First-principles data

Calculations on polar orthorhombic (Pca21) Hf0.5Zr0.5O2 with Ce on 6.25% of the cation sites ((111) film at +3% biaxial strain, one quasi-random Hf15Zr15Ce2O64 cell) with LDA (remark: not checked against measurements) yield a mean static permittivity (at fixed strain) of 28.8, a static permittivity normal to the film (at fixed strain) of 27.4, a mean optical permittivity of 5.48, a static permittivity along the long axis a (at fixed strain) of 23.2, a static permittivity along b (at fixed strain) of 31.1 and a static permittivity along the polar axis c (at fixed strain) of 32.2.
With r2SCAN+rVV10, we obtain for an isolated slab with 8 metal-atom layers built from bulk ferroelectric Pca21 Hf0.5Zr0.5O2 in the (101) orientation (polar axis c, Hf and Zr in alternate planes, at -1.5% biaxial strain, with 1 × (OH⁻ added on the positive face and H⁺ added on the negative face) per 36 Å² cell) (remark: not checked against measurements; rough, as the bare film leaves this phase) an energy change from the bare film (per pair of charges put on the faces, taking up H2O, negative if favorable) of -3.541 eV.
With HSE06 (relaxed in HSE06), we obtain for an interstitially incorporated O2 molecule in amorphous indium-zinc oxide (In:Zn molar ratio of 2:1) (at a site beside a void where it rests at charge 0 as a triplet O2 molecule, with O bonded to Zn at 2.20 Å, and O bonded to Zn at 2.22 Å, Fermi level at the conduction band minimum, against O2 gas) (remark: a learned potential made the glass; not checked against measurements, and a related check on crystals missed; without dispersion; one site in one model) a formation energy (charge 0) of 1.40 eV and a formation energy (charge -2) of -0.13 eV.
With transition-state theory on rev-vdW-DF2//r2SCAN+rVV10, we obtain for the reaction Mo(CO)6 → Mo(CO)5* + CO* at a full inhibitor layer of butyltrihydroxysilane (bound by Si(nBu)(OH)3 → SiC4H11O3* + ½ H2; 5.4 per nm²), less one molecule per cell, on clean W(110) (1.48 nm² slab cell, gas phase at 10 Pa) (remark: not checked against measurements; from a constrained structure, not a true saddle; other bonds change too; the inhibitors move aside, over an unknown barrier; the reference layer relaxed to a lower form; with estimated vibrations) a log10 of the reverse rate constant in s⁻¹ (250 °C) of 6.2.
With PBEsol on HSE06 geometries, we obtain for As incorporated on the Ga sublattice in GaN (charge +1, spin 1/2, about C3v symmetry, nucleus: N with 4 Ga at 1.93 to 1.95 Å, 3.05 Å from the atom with the most spin, mean of 3 alike) (remark: this charge is never the stable one) an isotropic ¹⁴N hyperfine coupling a of 6.22 MHz, an axial ¹⁴N hyperfine coupling b (A∥ = a + 2b) of 0.57 MHz, a quadrupole coupling eQVzz/h of ¹⁴N of -0.14 MHz and a net spin on the atom (in its Voronoi cell) of 0.013 electrons.
Calculations on polar orthorhombic (Pca21) ZrO2 with Gd on 6.25% of the cation sites, Ti on 3.12% of the cation sites and compensating vacancies on 1.56% of the O sites (stress-free, one quasi-random Zr29Gd2TiO63 cell, uniform polarization reversal with the polar and spacer layers swapping roles) with LDA (remark: the same calculation in r2SCAN+rVV10 missed its lab check; real films switch at far lower fields) yield an intrinsic coercive field from the path's steepest slope (forward) of 9.4 MV/cm and an intrinsic coercive field from the path's steepest slope (backward) of 8.6 MV/cm.
Calculations on an O atom (bonded to 1 In and 2 Ga; 3.12 Å from the defect) at an O vacancy (charge +2; the missing O was bonded to 2 In and 2 Zn; nearest metals In at 2.0 Å, In at 2.2 Å, Zn at 2.7 Å, Zn at 3.2 Å and Zn at 3.7 Å) in non-crystalline In–Ga–Zn oxide with [In]:[Ga]:[Zn] = 1:3:2 with LAK on r2SCAN geometries (remark: such values missed their lab check; a learned potential made the glass) yield a quadrupole coupling C_Q of ¹⁷O of 4.35 MHz.
Calculations on the gas-phase reaction Ag(NH2) → Ag + NH2 with a collision-limit estimate on ωB97M(2)//PBE0-D3(BJ) (remark: not checked against measurements) yield a log10 of an upper bound on the high-pressure rate constant in s⁻¹ (200 °C) of -4.8, a log10 of an upper bound on the high-pressure rate constant in s⁻¹ (300 °C) of -1.2 and a log10 of an upper bound on the high-pressure rate constant in s⁻¹ (400 °C) of 1.3.
With CCSD(T)//ωB97X-D3(BJ), we obtain for electron ionization of gaseous TiCl2(OH) with neutral loss of TiCl2 to leave OH⁺ and 2 free electrons (remark: not checked against measurements) a thermochemical threshold energy at 0 K of 18.04 eV.
Calculations on the etch step *Hf + *OH + HF(g) → *Hf-F + H2O(g) (HF turning OH into H2O) on hydroxylated HfO2(-111) in the monoclinic phase, with terminal OH at 2.3 per nm², bridging OH at 2.3 per nm² and H2O at 2.3 per nm² (surface area of 1.31 nm² per cell) with r2SCAN+rVV10 (remark: not checked against measurements; a better way to the gas may need less) yield an overall barrier (largest rise from any state to a later one, desorption included) of 1.18 eV.
Calculations on the bond scission of adsorbed CH3C(CH)O that gives CH3C(C)O* and H* on ruthenium (10-15) with harmonic transition-state theory on optB88-vdW//rev-vdW-DF2 (remark: the same calculation in rev-vdW-DF2 missed its lab check on barriers) yield a log10 of the forward rate constant in s⁻¹ (200 °C) of 12.8, a log10 of the forward rate constant in s⁻¹ (300 °C) of 12.8, a log10 of the forward rate constant in s⁻¹ (400 °C) of 12.9 and a log10 of the backward rate constant in s⁻¹ (300 °C, per site at unit coverages) of 5.2.
Calculations on the bond scission of adsorbed CHCHCHCHCHO that gives CHCHCHCHCO* and H* on rhodium (111) with harmonic transition-state theory on RPBE//rev-vdW-DF2 yield a log10 of the forward rate constant in s⁻¹ (200 °C) of 10.8, a log10 of the forward rate constant in s⁻¹ (300 °C) of 11.2, a log10 of the forward rate constant in s⁻¹ (400 °C) of 11.5 and a log10 of the backward rate constant in s⁻¹ (300 °C, per site at unit coverages) of 6.1.
Calculations on NiSi(010) in the MnP structure with 7.9 × 10^14 F atoms/cm², deposited at random and then annealed (averaged over 2 configurations, surface cell area 114 Å²) with r2SCAN (remark: not checked against measurements) yield a fraction of reflected electrons that keep their in-plane wavevector of 0.51 and a fraction of electrons reflected into another band of 0.53.
Calculations on the decomposition of chemisorbed or physisorbed C2H5 to surface-bound C2H4 and H on Al/Co-terminated CoAl(110) with r2SCAN+rVV10//rev-vdW-DF2 (remark: the same calculation in rev-vdW-DF2 missed its lab check; the slab's lower magnetic state isn't used) yield an activation barrier from the adsorbed reactant of 0.14 eV.
Calculations on N on O's site next to a vacancy of Sc in cubic Sc2O3 (Ia-3) (charge +2, C1 symmetry, atom: the defect's N, with 2 O as neighbours) with r2SCAN yield a single-atom (Einstein) wavenumber (stiffest axis, with all other atoms held) of 1019 cm-1, a single-atom (Einstein) wavenumber (middle axis, with all other atoms held) of 983 cm-1 and a single-atom (Einstein) wavenumber (softest axis, with all other atoms held) of 238 cm-1.
With transition-state theory on ωB97M-V//r2SCAN+rVV10, we obtain for HfCl4 adsorbed on a full inhibitor layer of aniline (bound by aniline + OH* → C6H6N* + H2O; 2.3 per nm²), less one molecule per cell, on hydroxylated m-ZrO2(-111) with 4.5 bridging OH/nm² (A = 1.33 nm² per cell) (remark: not checked against measurements; with estimated vibrations) a Arrhenius activation energy of molecular desorption (250 °C) of 3.07 eV, a log10 of the rate constant of molecular desorption in s⁻¹ (150 °C) of -19.3, a log10 of the rate constant of molecular desorption in s⁻¹ (250 °C) of -12.3 and a log10 of the rate constant of molecular desorption in s⁻¹ (350 °C) of -7.6.